Calculated properties

1. amorphous Si3N4 with 4.3 NH2 and 4.3 NH per nm², reaction N-H* + Hf(NEtMe)4 → N-Hf(NEtMe)3* + HNEtMe (Hf(NEtMe)4 = tetrakis(ethylmethylamido)hafnium) at a full inhibitor layer of acetic acid (bound by AcOH + NH2* → C2H3O2* + NH3; 4.3 per nm²), 1.16 nm² cell, gas at 10 Pa: transition-state theory on HSE06-D3(BJ)//r2SCAN+rVV10 (remark: not checked against measurements; crowded by its periodic images; its edge-sharing tetrahedra may be unusually reactive; one patch of a glass that a learned potential made; the slab has a lower form; with estimated vibrations) Ea(from adsorbed state, 250 °C) in the Arrhenius rate law 2.06 eV, log10(k/s⁻¹) from the adsorbed state at 250 °C -10.0
2. Cl interstitial in amorphous In-Ga-Zn-O (In:Ga:Zn = 4:2:3), mean over sites, Fermi level at the conduction band minimum, against ½Cl2: hybrid DFT (HSE06) (remark: a learned potential made the glass; not checked against measurements) formation energy of the defect in the -1 charge state -0.67 eV
3. amorphous Ga-Zn oxide (Ga:Zn = 1:1), O atom (neighbours Ga at 1.84 Å (which has 4 O), Ga at 1.87 Å (4 O), Zn at 1.98 Å (3 O); 3.26 Å from the defect) at an O vacancy (charge +1; the missing O was bonded to 1 Ga and 2 Zn; nearest metals Zn at 1.6 Å, Zn at 2.0 Å, Ga at 2.8 Å, Ga at 3.2 Å and Ga at 3.4 Å): DFT (r2SCAN) (remark: not checked against measurements; a learned potential made the glass; this form is never the stable one in HSE06) ¹⁷O isotropic hfcc -41.5 MHz, principal ¹⁷O hyperfine coupling constant of smallest magnitude -33.7 MHz, ¹⁷O hyperfine tensor eigenvalue of second-largest magnitude -34.0 MHz, principal ¹⁷O hyperfine coupling constant of largest magnitude -56.7 MHz
4. clean InP(110), reaction Ga (adatom) + In (top layer) → Ga (top layer) + In (adatom) (incorporation of an adatom), 1.47 nm² cell: r2SCAN+rVV10 (remark: its k-points omit Γ, so the gap may be too wide) highest occupied level of the slab (with Ga as an adatom, relative to vacuum) -4.43 eV, lowest unoccupied level of the slab (with Ga as an adatom, relative to vacuum) -3.76 eV, highest occupied level of the slab (with Ga in the top layer, and the In atom that it displaced as an adatom nearby, relative to vacuum) -4.40 eV, lowest unoccupied level of the slab (with Ga in the top layer, and the In atom that it displaced as an adatom nearby, relative to vacuum) -3.68 eV
5. gaseous FeOF⁺, quintet, cation of: fluorooxoiron: ωB97M-V//ωB97X-D3(BJ) (remark: the triplet is spin-contaminated, so the true gap may differ much; a ground state's spin is unsure) electronic energy of the S = 1 state relative to the S = 2 state 0.16 eV
6. F_O in amorphous In-Zn oxide (In:Zn = 1:5), at an O site originally bonded to Zn at 1.94 Å, In at 2.09 Å, In at 2.25 Å: DFT (r2SCAN) (remark: a learned potential made the glass; not checked against measurements; one site in one model; may include the glass's own relaxation; in a larger cell the conduction band may take its electrons; includes a lasting rearrangement of the glass) (+1/−1) CTL below the CBM -1.35 eV
7. loss of one H atom from adsorbed SiHBr3 to the surface, forming SiBr3* and H*, on Si-terminated TiSi2 (C54) (111): harmonic transition-state theory on rev-vdW-DF2 (remark: this method missed its lab check on barriers; no saddle, as the path falls straight to the products) log10 of the forward rate constant in s⁻¹ at 200 °C 13.0, log10 of the forward rate constant in s⁻¹ at 300 °C 13.1, log10 of the forward rate constant in s⁻¹ at 400 °C 13.1, common logarithm of the rate constant of the back reaction in s⁻¹ per site, at 300 °C and unit coverages 5.1, log10 of the reaction probability per gas-surface collision at 300 °C -0.4
8. amorphous In-Ga-Zn oxide (In:Ga:Zn = 1:3:2), Ga atom (neighbours O at 1.85, 1.86, 1.91 and 1.94 Å; H at 1.95 Å; nearest metal In at 2.99 Å; 1.92 Å from the defect) at an O vacancy holding one H (charge 0; as H on metal; the missing O was bonded to 2 Ga and 1 Zn; nearest metals Ga at 1.9 Å, Zn at 1.9 Å, Ga at 2.5 Å, Ga at 3.2 Å and In at 3.4 Å): HSE06 on r2SCAN geometries (remark: not checked against measurements; a learned potential made the glass; this method's Ga and In couplings were 30 to 70% too small in two measured radicals; the isotropic part lacks core polarization; this form is never the stable one in HSE06) A_iso(⁶⁹Ga) 70.9 MHz, principal value of A(⁶⁹Ga) with the smallest magnitude 66.9 MHz, ⁶⁹Ga hyperfine coupling Ayy (intermediate-magnitude principal value) 67.0 MHz, largest-magnitude ⁶⁹Ga A-tensor principal component 78.8 MHz
9. C [Fd-3m], La_C, with the pure elements as reservoirs: r2SCAN with HSE06 band edges (remark: not converged with the cell's size; not checked against measurements) formation energy for EF in the middle of the band gap 20.70 eV, ground-state defect charge for EF − EV = Eg/2 0.00 e
10. F in place of O at the 180° domain wall on (11-20) in R3c LiNbO3, the Y wall, charge +1, defect at (0.875, 0.25, 0.625) of the non-polar parent's rhombohedral cell, one defect per 82 Å² of wall: r2SCAN+rVV10 (remark: not checked against measurements; uncorrected for its images' field, which can attract the wall) activation energy for the domain wall to step through the defect (easier direction) 0.080 eV, activation energy of the single wall step that crosses the defect, taken in the harder direction 0.101 eV, maximum cumulative energy rise as the domain wall passes the defect, easier direction 0.274 eV, highest overall energy barrier for domain-wall motion past the defect in the harder direction 0.313 eV
11. Si(100)-(2×1):Br with one Br per dimer Si atom, recoil ejection of Br from the surface, kick along the outward normal to the Br atom, which has 1 Br-Si bond to the surface and is outermost, 1.18 nm² cell at 0 K: PBEsol on r2SCAN geometries (remark: the same calculation in r2SCAN missed its lab check on differences between elements' cohesive energies) energy required to fully detach neutral Br without re-optimisation of any atomic positions 3.74 eV
12. Zr [P63/mmc], As substituting for Zr at the I2 intrinsic stacking fault on (0001): DFT (r2SCAN) nearest-neighbour distance of As at the site closest to the fault plane 3.08 Å, nearest-neighbor distance of As far from the fault 3.097 Å, relaxation volume at a bulk-like site far from the fault plane -12.9 Å^3
13. Ga/Ta co-substituted anatase TiO2 with 4 Ga and 4 Ta on the Ti sublattice per 8 f.u., lowest arrangement found, stress-free: HSE06 on r2SCAN+rVV10 geometries (remark: the same calculation in r2SCAN+rVV10 missed its lab check; these methods wrongly put other TiO2 phases below rutile) ΔE_tot w.r.t. the rutile-type phase -39.7 meV per formula unit
14. tin cluster (n = 4) on a bare TiN(111) substrate with an titanium-terminated surface, lowest flat-lying form: DFT (PBEsol) (remark: includes a change of the slab's own moment; the slab's magnetism may be an artefact) shortest Sn-Sn distance in the cluster 2.97 Å, minimum distance to surface Ti atoms 2.73 Å, qB(cluster) -2.09 e, Hirshfeld-partitioned net spin moment on the supported cluster 0.0 μ_B, cluster–support adhesion energy, E_adh (gas-phase cluster fixed in the adsorbed geometry as reference, positive for binding) 11.81 eV
15. zinc-blende AlAs, Be_Al, charge -1: DFT (r2SCAN) diagonal element of the isotropic on-site force-constant matrix of Be 6.4 eV/Å²
16. substitutional Ni at a lattice site 4.0 Å below the ferromagnetic Co(0001) surface: rev-vdW-DF2 height of Ni relative to the top atomic plane of the clean surface -3.95 Å, displacement Δr of Ni from its nominal lattice site 0.01 Å, distance between Ni and the closest Co atom 2.45 Å, Bader charge on Ni -0.13 e, change in the slab's magnetic moment -0.9 μB, largest shift in a host atom's position 0.01 Å
17. CHNH* → CNH* + H* on Mo(321): rev-vdW-DF2 (remark: not checked against measurements) ΔrE for separately adsorbed species -0.41 eV
18. O vacancy in an W(110)/amorphous SiO2/W(110) stack with 1.8 more O per nm², 7.5 Å from the electrode's outer plane at interface 1, in the amorphous SiO2, at a site bonded to 2 Si, 8.8×10¹³ per cm²: DFT (r2SCAN) (remark: one site in one model; includes a wider rearrangement of the stack; not checked against measurements) E_f(EF,electrode) relative to molecular O2 5.70 eV, E_scav(O), this site → interstitial in the electrode interior (negative = exothermic) 6.11 eV, energy to move O from this site to the nearer interface (negative if favorable) 1.46 eV
19. rutile TiO2, Er_Ti, with the pure elements as reservoirs: hybrid DFT (HSE06) (remark: a hybrid suits this metal reservoir poorly; the guest's 4f shell is frozen; not checked against measurements) formation energy for EF in the middle of the band gap 0.94 eV, ground-state defect charge for EF − EV = Eg/2 -1 e, defect formation energy at the valence band maximum (q = +1) 1.36 eV, defect formation energy at the valence band maximum (q = -1) 2.64 eV
20. amorphous-phase Ga2O3, Ga atom (bonded to 5 O; 3.87 Å from the defect) at interstitial H (charge -1; as a hydroxyl; nearest metals Ga at 2.6 Å, Ga at 2.6 Å, Ga at 2.8 Å, Ga at 2.9 Å and Ga at 3.1 Å): LAK on r2SCAN geometries (remark: such values missed their lab check; a learned potential made the glass; metals trap two of the electrons, and in HSE06 such forms are almost never as stable as charge +1; includes a lasting rearrangement of the glass) ⁷¹Ga quadrupole coupling C_Q (eQV_zz/h) 8.5 MHz
21. hydrogenated amorphous silicon nitride (SiN:H) with 20% H (modelled as Si44N62H26), one H2O molecule: r2SCAN on r2SCAN+rVV10 geometries (remark: not checked against measurements; the glass is a bond-switching model; for the intact gas, which may also react with the glass) E_sol (most stable site, vs. free gas, < 0 if bound, median of 5 cells) -0.50 eV
22. monolayer of WS2, recoil ejection of S from the surface, kick along the outward normal to the S atom, which has 3 S-W bonds to the surface and is outermost, 1.39 nm² cell at 0 K: HSE06 on r2SCAN geometries (remark: not checked against measurements) energy required to fully detach neutral S without re-optimisation of any atomic positions 6.37 eV
23. Ga6La [P4/nbm], r2SCAN structure: PBEsol + Boltzmann transport with a constant mean free path (remark: not checked against measurements) transverse orbital magnetoresistance Δρ/ρ at Bλ = 100 T nm (averaged over three axes) 4.1 %, transverse orbital magnetoresistance Δρ/ρ at Bλ = 1000 T nm (averaged over three axes) 99 %, ordinary (orbital) longitudinal magnetoresistance averaged over three axes at a field–mean-free-path product of 100 T nm 0.52 %, ordinary (orbital) longitudinal magnetoresistance averaged over three axes at a field–mean-free-path product of 1000 T nm 7.2 %
24. SiN(C(CH3)(NCH(CH3)2))(CH(CH3)2)* on Co/Si-terminated CoSi(100): rev-vdW-DF2 q_Bader(ads) 0.02 e, ΔWF on adsorption, 1.56 nm² per adsorbate -1.14 eV, highest harmonic wavenumber of the adsorbate 3155 1/cm
25. Ni on Au(110) in pseudomorphic registry: DFT (PBEsol) (remark: the same calculation in r2SCAN+rVV10 missed its lab check on wetting; two layers have merged into one denser, buckled layer; includes a change of the substrate itself; a form with a torn or sheared substrate is lower) formation energy per atom of monolayer 2 relative to the unstrained bulk metal 0.91 eV
26. amorphous SiO2 with 4.1×10¹⁴ OH/cm², reaction [C5H8O2]H* + RuO4 → [C5H8O2]ORuO2(OH)* at a full inhibitor layer of pivalic acid (bound by tBuCOOH + OH* → C5H9O2* + H2O; 2.8 per nm²), less one molecule per cell,, 1.45 nm² cell, gas at 10 Pa: transition-state theory on rev-vdW-DF2//r2SCAN+rVV10 (remark: not checked against measurements; one patch of a glass that a learned potential made; the slab has a lower form; with estimated vibrations) lg(r_net / s⁻¹) per site, competing pathways excluded, T = 150 °C -9.6, lg(r_net / s⁻¹) per site, competing pathways excluded, T = 250 °C -7.7, lg(r_net / s⁻¹) per site, competing pathways excluded, T = 350 °C -6.3
27. Y4C5 [Pbam], r2SCAN structure, axes c < a < b: DFT (PBEsol) ρλ along the a axis at constant λ 26.1 ×10⁻¹⁶ Ω m², ρ₀λ product along b (constant mean free path approximation) 23.3 ×10⁻¹⁶ Ω m², (ρ₀λ)_c, constant mean free path 16.4 ×10⁻¹⁶ Ω m², product of bulk resistivity and electron mean free path ρ0λ (constant λ, conductivity averaged over directions) 21.1 ×10⁻¹⁶ Ω m²
28. Ce-doped monoclinic HfO2 (P21/c) with 6.25% of cation sites substituted, clamped to the polar phase's (001) plane at -3% biaxial strain, in its own lowest orientation, one quasi-random Hf30Ce2O64 cell: HSE06 on r2SCAN+rVV10 geometries (remark: not checked against measurements) HOMO offset relative to the polar Pca2_1 film, with levels aligned at the anions -0.10 eV, conduction band minimum relative to that of the polar Pca21 film (aligned at the anions) 0.07 eV
29. gaseous AlH2(hmds), name: (bis(trimethylsilyl)amido)dihydridoaluminium: ωB97M-V//ωB97X-D3(BJ) Al-centred 3p character of the orbital holding the additional electron in the structurally relaxed anion 68 %, Al-centred 3s character of the orbital holding the additional electron in the structurally relaxed anion 14 %, H-centred 1s character of the orbital holding the additional electron in the structurally relaxed anion 8 %, N-centred 2p character of the orbital holding the additional electron in the structurally relaxed anion 4 %, root-mean-square radius of the excess electron's orbital at the optimized anion geometry 2.2 Å
30. bare Ru(0001), C atom (in C3NiO3; bonded to O and Ni) of the adsorbed product of the step Ni(CO)4 → Ni(CO)3* + CO*, coverage 0.99 per nm²: r2SCAN ΔSCF on r2SCAN+rVV10 geometries (remark: not checked against measurements; the product may have lower forms) XPS chemical shift of C 1s vs. C bonded to O and Ni in the free Ni(CO)4 molecule, corrected by adding the adsorbate-free surface's work function -3.18 eV, initial-state part of the C 1s shift (relative to C bonded to O and Ni in gaseous Ni(CO)4, after adding the adsorbate-free surface's work function) -0.15 eV, final-state (screening) part of the C 1s shift (relative to C bonded to O and Ni in gaseous Ni(CO)4, after adding the adsorbate-free surface's work function) -3.03 eV
31. gas-phase ligand exchange between TiBr4 and Al(CH3)3 to form Ti(CH3)Br3 and Al(CH3)2Br: PW6B95-D3(BJ)//ωB97X-D3(BJ) (remark: not checked against measurements) TS enthalpy at 298 K relative to separated reactants (singlet pathway, step 2 of 2) -14.2 kJ mol⁻¹
32. amorphous InGaZnO4 with a low mass density of 4.75 g cm⁻³, Ga atom (neighbours O at 1.81, 1.83 and 1.83 Å; nearest metal In at 3.02 Å; 2.05 Å from the defect) at an O vacancy (charge +1; the missing O was bonded to 2 In, 1 Ga and 1 Zn; nearest metals Ga at 2.1 Å, In at 2.1 Å, Zn at 2.6 Å, In at 2.6 Å and Zn at 3.5 Å): HSE06 on r2SCAN geometries (remark: not checked against measurements; a learned potential made the glass; this method's Ga and In couplings were 30 to 70% too small in two measured radicals; the isotropic part lacks core polarization; this form is never the stable one in HSE06) A_iso(⁶⁹Ga) 585 MHz, principal value of A(⁶⁹Ga) with the smallest magnitude 555 MHz, ⁶⁹Ga hyperfine coupling Ayy (intermediate-magnitude principal value) 557 MHz, largest-magnitude ⁶⁹Ga A-tensor principal component 644 MHz